Calculated properties

CaRuZn2 in P4/mmm, tetragonal / SCAN / mean atomic volume: 17 Å^3/atom
Zr2PtAl3 in P3m1, trigonal / DFT-r2SCAN / mean atomic volume: 18 Å^3/atom